DFT results

compound & symmetry & functional & energy of formation [eV per atom] \\
\hline
BaY$_2$(TeO$_3$)$_4$ & P$\bar{1}$, triclinic & r2SCANh & -2.1 \\